Compound & System & Functional & Remark & pre-reaction complex (PRC) formation energy from the free gas molecule and the empty glass host [eV] \\
\hline
hydrogenated amorphous silicon carbonitride (SiCN:H) with 39% H (modelled as Si36N22C28H54) & reaction Si-H + NH3 → Si-NH2 + H2 of one molecule with one Si-H bond, at one 1.49 Å bond picked for a low transition state, with the attacked Si bonded to 1 H, 1 N and 2 C, and the leaving H to 1 Si & r2SCAN+rVV10 & not checked against measurements; the glass is a bond-switching model & -0.61 \\
amorphous SiOCN with 11 at.% H (Si$_{40}$O$_{40}$N$_{18}$C$_{10}$H$_{14}$ model) & reaction Si-O + NH3 → Si-NH2 + H-O of one molecule with one Si-O bond, at a representative 1.63 Å Si–O bond, attacked Si coordinated by 1 O, 2 N and 1 C, leaving O by 2 Si, Si–O–Si angle 114° & PBE0-D3(BJ) on r2SCAN+rVV10 geometries & not checked against measurements; the glass is a bond-switching model & -0.74 \\
amorphous SiBCN with 8% H (modelled as Si28B24N54C8H10) & reaction Si-C + H2O → Si-OH + H-C of one molecule with one Si-C bond, at one 1.9 Å bond picked as typical, with the attacked Si bonded to 2 N and 2 C, and the leaving C to 2 B and 2 Si at angles of 95°, 115° and 130° to the bond & PBE0-D3(BJ) on r2SCAN+rVV10 geometries & not checked against measurements; the glass is a bond-switching model; this glass's gap and easiest reactions may be those of defects & -0.28 \\
carbon-doped oxide (SiCOH) with one CH3 per Si (amorphous Si$_{22}$C$_{22}$O$_{33}$H$_{66}$ model) & reaction Si-O + H2O → Si-OH + H-O of one molecule with one Si-O bond, one representative site, d(Si–O) = 1.63 Å, ∠Si–O–Si = 148°, attacked Si bound to 3 O + 1 C, leaving O to 2 Si & rev-vdW-DF2 on r2SCAN+rVV10 geometries & not checked against measurements; the glass is a bond-switching model & -0.19 \\